1. reaction Al(C2H5)3* → Al(C2H5)2* + C2H5* on Al/Co-terminated CoAl(110) precovered with 4.4 C2H5 per nm², surface cell area 0.91 nm²: rev-vdW-DF2 (remark: this method missed its lab check on clean surfaces' barriers; an adsorbed state may be short-lived; it may split as it lands; the layer rearranges into a higher form than its reference, and a lower one may exist; getting through the layer probably has a higher barrier) activation barrier from the adsorbed reactant 0.58 eV
2. monoclinic zirconium(IV) oxide, Al_Zr-N_O, charge +3, spin 1/2, on the O site with 3 Zr at a mean 2.09 Å, about C1 symmetry, nucleus: Zr with 7 O at 2.07 to 2.31 Å, 3.23 Å from the atom with the most spin: r²SCAN on HSE06 geometries (remark: the isotropic part is numerically unsure by about 3 MHz; the isotropic part lacks core polarization; in a test radical the isotropic part was over 25% off the all-electron value) isotropic ⁹¹Zr hyperfine coupling a -19.9 MHz
3. (0001) surface of α-Al2O3, hydroxylated with 15.3 bridging OH per nm², reaction O-H* + SiH3Me → O-SiH2Me* + H2 (first ligand exchange), 1.37 nm² supercell: RPBE//r²SCAN+rVV10 (remark: not checked against measurements) adsorption energy before reaction (negative if bound) 0.16 eV, reaction energy (from the separated reactants to the separated products) -0.02 eV, reaction energy (from the separated reactants to the separated products, at the best site found) -0.28 eV, reaction energy (from the separated reactants to the adsorbed products, before desorption) 0.00 eV, desorption energy of the gaseous product -0.03 eV
4. the reaction cyclo[CH(Si)CHCHCHCH]* → (Cp)* + Si* on Ni/Si-terminated NiSi(010) (axes b < a < c): r²SCAN+rVV10//rev-vdW-DF2 (remark: not checked against measurements) reaction energy (each species adsorbed separately) -0.38 eV
5. zinc-blende ZnS (F-43m), Cu_Zn center, net magnetization 1 μB (q = 0), 0 μB (q = -1): HSE06 hybrid DFT (remark: such values missed their lab check) relaxation energy (charge 0, from the geometry of charge -1) 0.26 eV, Huang Rhys factor (charge 0, from the geometry of charge -1) 12, effective phonon energy (charge 0, along the 0/-1 configuration coordinate) 17 meV, relaxation energy (charge -1, from the geometry of charge 0) 0.27 eV, Huang Rhys factor (charge -1, from the geometry of charge 0) 12, effective phonon energy (charge -1, along the 0/-1 configuration coordinate) 18 meV
6. Si4O5N2/Si(001) stack, Si atom (bonded to 1 O at 1.68 Å and 3 Si at 2.32 to 2.36 Å; bonded to the added O; 1.0 Å into the Si from the interface) at a Si dangling bond (backed by three Si, a centre of the Pb family) with added OH (charge 0; 0.7 Å into the Si from the interface) in a stack: HSE06 ΔSCF (remark: atoms' shifts narrowly missed their lab check; one small model of the interface; the frozen core made Si's shifts 12% too large in test molecules) core-level Si 2p binding-energy shift (relative to the same atom without the defect) 0.67 eV
7. a free-standing (101) film of 6 cation layers cut from anatase (I41/amd) TiO2, 2×1 cell, bare, doped with 2 La for Ti and 1 O vacancy per 39 Å² cell, dopants in the outermost cation layer: LDA on r²SCAN+rVV10 geometries (remark: the same calculation in r2SCAN+rVV10 missed its lab check) segregation energy from the film's middle (negative if favorable) -0.395 eV per La
8. amorphous 1:3:6 indium-gallium-zinc oxide, O atom (bonded to 2 Ga and 1 Zn; 3.37 Å from the defect) at an O vacancy (charge 0; the missing O was bonded to 2 Ga and 1 Zn; nearest metals Ga at 1.0 Å, Ga at 2.0 Å, Zn at 2.4 Å, Zn at 3.1 Å and Zn at 3.6 Å): LAK on r²SCAN geometries (remark: such values missed their lab check; a learned potential made the glass) quadrupole coupling C_Q of ¹⁷O 3.59 MHz
9. additional F atom in a-W2C, averaged over supercells, no ZPE correction: r2SCAN meta-GGA (remark: not checked against measurements; the glass itself settled at a site, which makes this unsure; a most stable site has a host atom moved to another place, and a lower one may have been missed; the search's rougher settings may have chosen the wrong site or path; a learned potential made the glass) solution energy at the most stable site (per atom, from F2 gas) -2.09 eV
10. monoclinic hafnium(IV) oxide, In_Hf-N_O, charge +3, spin 1/2, on the O site with 3 Hf at a mean 2.08 Å, about C1 symmetry, nucleus: Hf with 6 O at 2.06 to 2.16 Å and 1 N at 2.43 Å, 2.43 Å from the atom with the most spin: r²SCAN on HSE06 geometries net spin on the atom (in its Voronoi cell) -0.005 electrons
11. a-InGaZnO4 (cooling rate 270 K/ps), O atom (bonded to 2 Ga and 1 Zn; 2.33 Å from the defect) at an O vacancy (charge +2; the missing O was bonded to 1 In and 2 Ga; nearest metals Ga at 2.0 Å, In at 2.1 Å, In at 2.8 Å, Ga at 3.0 Å and Ga at 3.1 Å): r2SCAN meta-GGA (remark: such values missed their lab check; a learned potential made the glass) quadrupole coupling C_Q of ¹⁷O 5.67 MHz, field-gradient asymmetry η 0.88
12. zeta-diniobium pentoxide, B_O center, 8f site, 2-fold Nb coordination, ⟨d⟩ = 1.94 Å: DD-RSH-CAM (remark: this charge state isn't settled) distance from the B atom to its nearest neighbour, O (charge +5) 1.36 Å, displacement of the B atom from the lattice site (charge +5) 1.93 Å, distance from the B atom to its nearest neighbour, O (charge +4) 1.35 Å, displacement of the B atom from the lattice site (charge +4) 1.96 Å, distance from the B atom to its nearest neighbour, O (charge +1) 1.39 Å, displacement of the B atom from the lattice site (charge +1) 1.34 Å
13. niobium(III) nitride (NbN) (P-6m2), La_Nb center, chemical-potential range limited by precipitation of the pure elements or by vacancies forming spontaneously, without other compounds as competing phases: optB86b-vdW on r²SCAN geometries (remark: not checked against measurements) solution energy (Nb-rich, La from bulk La) 3.78 eV, solution energy (N-rich, La from bulk La) 1.11 eV
14. the aqueous cleavage of the Ge-Ge bond of Ge(OH)-Ge at a corner of a ten-atom cage cut from germanium and capped with H, as on a (111) face (a cluster model of germanium) by HF, 3 further explicit waters, etchant at 1 mol/L, an alternative to the lowest path found, direct path with no adduct: ωB97M-V/C-PCM//B3LYP-D4 (remark: this method missed its lab check; rough, as a constrained structure stands in for a saddle; ωB97M-V's barriers for Ge and SiGe are far above those from measured etch rates) Gibbs energy barrier at 25 °C (largest rise from the reactants or any minimum reached first) 145.3 kJ/mol
15. O2_ads → 2 O_ads on WSi2(112) (tetragonal, Si-terminated, O precoverage 12.9 nm⁻²), surface cell area 1.24 nm²: harmonic transition-state theory on rev-vdW-DF2 (remark: this method missed its lab check on clean surfaces' barriers; the surface itself rearranges; the layer rearranges into a higher form than its reference, and a lower one may exist; it may split as it lands; may include a further rebuilding of the surface) log10 of the forward rate constant in s⁻¹ (200 °C) 9.2, log10 of the forward rate constant in s⁻¹ (300 °C) 9.9, log10 of the forward rate constant in s⁻¹ (400 °C) 10.4
16. amorphous As2Se3 network, reaction Se-Se + H2O → Se-OH + H-Se of one molecule with one Se-Se bond, at one 2.36 Å bond picked for a low product, with the attacked Se bonded to 1 Se and 1 As, and the leaving Se to 1 Se and 1 As at an angle of 108° to the bond: PBE0-D3(BJ) on r²SCAN+rVV10 geometries (remark: the same calculation in r2SCAN+rVV10 missed its lab check on reaction energies; a learned potential made the glass) reaction energy (from the free gas and the empty glass, negative if favourable) 0.94 eV
17. antipolar o-ZrO2 (Pbca) with 6.25% La cation substitution compensated by 1.56% vacancies on the O sublattice, epitaxially strained to the (001) plane of the polar phase at 0% biaxial strain, in its own lowest-energy orientation, single Zr30La2O63 SQS: r²SCAN+rVV10 (remark: not checked against measurements) shortest edge of the pseudocubic cell 5.087 Å, middle edge of the pseudocubic cell 5.115 Å, longest edge of the pseudocubic cell 5.300 Å
18. TiN(100) (clean surface), Ga atom (in C2H6Ga; bonded to 2 C, and to N and Ti of the surface) of the adsorbed product of the step GaMe3 → GaMe2* + Me*, θ = 0.86 nm⁻²: r²SCAN ΔSCF on r²SCAN+rVV10 geometries (remark: not checked against measurements; the program warned about the relaxation's electronic state; the product may have lower forms) core-level Ga 2p3/2 binding-energy shift (relative to Ga bonded to 3 C in gaseous GaMe3, after adding the adsorbate-free surface's work function) -4.18 eV, initial-state part of the Ga 2p3/2 shift (relative to Ga bonded to 3 C in gaseous GaMe3, after adding the adsorbate-free surface's work function) -1.13 eV, final-state (screening) part of the Ga 2p3/2 shift (relative to Ga bonded to 3 C in gaseous GaMe3, after adding the adsorbate-free surface's work function) -3.05 eV
19. aqueous cleavage of the Si-O bond of Si(OH)3-OAs(OH)2 (a cluster model of arsenic-doped oxide) by F⁻ with NH4⁺, with 3 extra water molecules treated explicitly, 1 mol L⁻¹ preassembled etchant, via an associative pathway: ωB97M-V/SMD//B3LYP-D4 (remark: this method missed its lab check) Gibbs energy of the reactant complex relative to the separated reactants (25 °C) 4.5 kJ/mol, Gibbs energy of the first transition state relative to the separated reactants (Si-F forms, 25 °C) 34.9 kJ/mol, Gibbs energy of the intermediate relative to the separated reactants (adduct, 25 °C) 22.8 kJ/mol, Gibbs energy of the second transition state relative to the separated reactants (Si-O breaks, 25 °C) 46.5 kJ/mol, Gibbs energy of the product complex relative to the separated reactants (25 °C) 28.9 kJ/mol
20. MoO2Cl2 adsorbed on Si-terminated Mo3Si(110) precovered with 7.4 CH3 per nm², 1.35 nm² cell: r²SCAN+rVV10//rev-vdW-DF2 (remark: the same calculation in rev-vdW-DF2 missed its lab check on clean surfaces; the surface itself rearranges; the layer rearranges into a higher form than its reference, and a lower one may exist; it may split as it lands; the layer has a lower arrangement that the search missed) change in adsorption energy from the clean surface (positive if weaker) 1.55 eV
21. amorphous 5:1:6 indium-gallium-zinc oxide, In atom (bonded to 5 O at 2.03 to 2.48 Å), pristine structure from quench run 7: HSE06 on r²SCAN geometries (remark: such values missed their lab check, which had only other elements; a learned potential made the glass) quadrupole coupling C_Q of ¹¹⁵In 320 MHz
22. wurtzite gallium mononitride, Ca_Ga-Mn_Ga, charge +1, spin 1, about Cs symmetry, nucleus: Ga with 4 N at 1.88 to 2.08 Å, 3.31 Å from the atom with the most spin, mean of 2 alike: HSE06 hybrid DFT (remark: the isotropic part lacks core polarization) principal ⁶⁹Ga hyperfine value (smallest in size) 22.0 MHz, principal ⁶⁹Ga hyperfine value (middle in size) 22.3 MHz, principal ⁶⁹Ga hyperfine value (largest in size) 26.2 MHz
23. gas-phase dissociative ionization e⁻ + TaCl4(hfac) → TaCl3(hfac)⁺ + Cl + 2 e⁻, hfac: hexafluoroacetylacetonato: PBE0-D3(BJ)//ωB97X-D3(BJ) (remark: not checked against measurements) thermochemical threshold energy at 0 K 10.67 eV
24. Pd2Al3 (P-3m1), D5₁₃ structure, (10-11)[-12-10] shear, all other stress components relaxed: r2SCAN meta-GGA (remark: the indices depend on the axes' setting, which may be turned 180° about c from the usual one) shear modulus (at small strain) 79 GPa
25. missing O atom near the interface of Al2O3 on In0.5Ga0.5As(001) terminated by cations, 5.8 Å into the amorphous Al2O3 from interface 1, the upper cation-terminated (001) face of In0.5Ga0.5As against Al2O3, total charge 0, reaction: the O vacancy + H2 → 2 H on its cations: RPBE (remark: one path at one site in one model; the H2 is bound to the site; not checked against measurements) energy of the initial state relative to the neutral site alone and H2 in the gas 1.26 eV, energy of the transition state relative to the neutral site alone and H2 in the gas 1.33 eV, energy of the final state relative to the neutral site alone and H2 in the gas -0.34 eV
26. clean Ru(0001), C atom (bonded to H, 2 C and Mo, and to Ru of the surface; C-C 1.43 Å, C-Mo 2.38 Å, C-surface Ru 2.49 Å) of intact adsorbed Mo(C6H6)2, θ = 0.99 nm⁻²: RPBE ΔSCF on r²SCAN+rVV10 geometries (remark: not checked against measurements; partly dissociated, with a bond stretched by over 18%; at best metastable, as a reacted form is lower) core-level C 1s binding-energy shift (relative to C bonded to H, 2 C and Mo in gaseous Mo(C6H6)2, after adding the adsorbate-free surface's work function) -0.42 eV
27. the aqueous cleavage of the Si-Si bond of SiH(SiH3)2-SiH3 (a cluster model of silicon) by F⁻, 3 further explicit waters, etchant at 1 mol/L, associative path: PBE0-D3(BJ)/SMD//B3LYP-D4 (remark: this method missed its lab check; no saddle was found, so a constrained structure stands in for it; in ωB97M-V/SMD it lies below a neighboring minimum, so is no barrier from that side) Gibbs energy of the first transition state relative to the separated reactants (Si-F forms, 25 °C) 62.1 kJ/mol, Gibbs energy of the second transition state relative to the separated reactants (Si-Si breaks, 25 °C) 114.3 kJ/mol
28. amorphous 2:1:3 indium-gallium-zinc oxide, O atom (bonded to 2 In and 2 Zn; 2.82 Å from the defect) at an O vacancy holding two H (charge +2; as one H on metal and a hydroxyl; the missing O was bonded to 4 In; nearest metals In at 2.2 Å, In at 2.2 Å, In at 2.5 Å, Zn at 3.0 Å and In at 3.1 Å): LAK on r²SCAN geometries (remark: such values missed their lab check; a learned potential made the glass; includes a lasting rearrangement of the glass) quadrupole coupling C_Q of ¹⁷O 2.59 MHz
29. an O vacancy with added H near the interface of amorphous La2O3 on amorphous SiO2, 1.8 Å into the amorphous La2O3 from interface 1: HISS (remark: one site in one model; not checked against measurements) binding energy (positive if bound) relative to a free H atom (charge 0 before and after) 3.62 eV, binding energy (positive if bound) relative to a free H atom (Fermi level at the CBM of amorphous La2O3) 4.07 eV
30. 4H-SiC (P63mc), B on Si's site next to interstitial F, 4H polytype, charge -1, spin 1/2, on the quasi-cubic site of Si, about C1 symmetry, nucleus: Si with 4 C at 1.83 to 1.91 Å, 1.83 Å from the atom with the most spin: HSE06 hybrid DFT (remark: this charge is never the stable one; the isotropic part lacks core polarization) isotropic ²⁹Si hyperfine coupling a -24.9 MHz, axial ²⁹Si hyperfine coupling b (A∥ = a + 2b) -0.92 MHz
31. protonolysis reaction MoCl5(g) + PH3(g) → Mo(PH2)Cl4(g) + HCl(g): PW6B95-D3(BJ)//ωB97X-D3(BJ) (remark: the same calculation in ωB97M-V missed its lab check on transition metals' reaction enthalpies) reaction enthalpy at 298 K 12.2 kJ/mol
32. bare Mo(110), band of the umbrella of CH3 bonded to three Mo (mixed with the antisymmetric deformation of CH3 bonded to three Mo; one mode per cell) at the reacting site after the step GaMe3 → GaMe2* + Me*, 1.1 nm² cell: r²SCAN+rVV10 (remark: not checked against measurements; the product may have lower forms) infrared intensity (per cell, field normal to the surface) 11 km/mol